Task: estimate the PBEsol+DMFT result for MnFe2Ni(100) surface (#139) (film 3.5 angstroms in thickness).
Answer: maximum dynamically screened moment of a d shell in the paramagnetic state 3.880 μ_B and highest instantaneous on-site magnetic moment of the d electrons 3.965 μ_B

Task: estimate the PBEsol+DMFT result for Fe5Co4Ni(110) surface (#83) (film 8.8 angstroms in thickness).
Answer: maximum dynamically screened moment of a d shell in the paramagnetic state 2.817 μ_B and highest instantaneous on-site magnetic moment of the d electrons 2.927 μ_B

Q: What does PBEsol+DMFT give for MnCo5 (#123)?
A: The maximum dynamically screened moment of a d shell in the paramagnetic state is 0.910 μ_B, the highest instantaneous on-site magnetic moment of the d electrons is 2.256 μ_B and the quasiparticle mass enhancement factor m*/mb is 1.978.

Task: estimate the PBEsol+DMFT result for ScTiP (P4/nmm).
Answer: maximum dynamically screened moment of a d shell in the paramagnetic state 0.214 μ_B, highest instantaneous on-site magnetic moment of the d electrons 1.650 μ_B and quasiparticle mass enhancement factor m*/mb 1.134

Q: What does PBEsol+DMFT give for a neutral Ni-on-Co antisite (next to 4 Co, 2 Ir and 6 Ni) in IrCo6Ni5 (Cmmm) (36-atom cell)?
A: The maximum dynamically screened moment of a d shell in the paramagnetic state is 1.078 μ_B and the highest instantaneous on-site magnetic moment of the d electrons is 1.703 μ_B.

Q: What does PBEsol+DMFT give for ZrMoO4 (#141)?
A: The maximum dynamically screened moment of a d shell in the paramagnetic state is 1.878 μ_B and the highest instantaneous on-site magnetic moment of the d electrons is 2.200 μ_B.

Task: estimate the PBEsol+DMFT result for a neutral Sc-on-Hf antisite in Sc3HfCo4 (Pmmm) (32-atom cell).
Answer: maximum dynamically screened moment of a d shell in the paramagnetic state 0.307 μ_B and highest instantaneous on-site magnetic moment of the d electrons 1.441 μ_B

Q: What does PBEsol+DMFT give for Nb2AlW12 (#87)?
A: The maximum dynamically screened moment of a d shell in the paramagnetic state is 0.032 μ_B, the highest instantaneous on-site magnetic moment of the d electrons is 1.696 μ_B and the quasiparticle mass enhancement factor m*/mb is 1.011.

Task: estimate the PBEsol+DMFT result for Fe2Ga (#11).
Answer: maximum dynamically screened moment of a d shell in the paramagnetic state 1.888 μ_B and highest instantaneous on-site magnetic moment of the d electrons 2.379 μ_B

Task: estimate the PBEsol+DMFT result for an atomically thin sheet of Fe2Ga2S5 (#164) (1L nanosheet) (remark: not the ground state).
Answer: maximum dynamically screened moment of a d shell in the paramagnetic state 3.767 μ_B and highest instantaneous on-site magnetic moment of the d electrons 3.804 μ_B

Q: What does PBEsol+DMFT give for V4N3 (#139)?
A: The maximum dynamically screened moment of a d shell in the paramagnetic state is 0.323 μ_B, the highest instantaneous on-site magnetic moment of the d electrons is 1.800 μ_B and the quasiparticle mass enhancement factor m*/mb is 1.403.

Task: estimate the PBEsol+DMFT result for MnAs2F12 (P-1).
Answer: maximum dynamically screened moment of a d shell in the paramagnetic state 4.916 μ_B and highest instantaneous on-site magnetic moment of the d electrons 4.925 μ_B

Task: estimate the PBEsol+DMFT result for Cu2ZnSnO4 (Pmm2).
Answer: maximum dynamically screened moment of a d shell in the paramagnetic state 0.842 μ_B and highest instantaneous on-site magnetic moment of the d electrons 0.939 μ_B

Task: estimate the PBEsol+DMFT result for iodine at the selenium position (I_Se) in RbCrSe2 (#164) (1 in every 18 substituted).
Answer: maximum dynamically screened moment of a d shell in the paramagnetic state 3.598 μ_B and highest instantaneous on-site magnetic moment of the d electrons 3.756 μ_B

Task: estimate the PBEsol+DMFT result for Co2Ag(10-11) surface (#164) (film 4.5 angstroms in thickness).
Answer: maximum dynamically screened moment of a d shell in the paramagnetic state 1.585 μ_B, highest instantaneous on-site magnetic moment of the d electrons 1.851 μ_B and quasiparticle mass enhancement factor m*/mb 4.000

Task: estimate the PBEsol+DMFT result for Sc2Co3Cu2Au2 (#42).
Answer: maximum dynamically screened moment of a d shell in the paramagnetic state 0.751 μ_B, highest instantaneous on-site magnetic moment of the d electrons 1.546 μ_B and quasiparticle mass enhancement factor m*/mb 2.285